{"compound": "Hf2TeSeS8", "space_group": "P-1, no. 2", "method": "vdW-DF3-opt2", "remark": "doubtful: the cell and its end members may not have kept one structure", "enthalpy of mixing ΔH_mix from the C2/m end members HfTeS4 and HfSeS4 [meV/atom]": 4.329}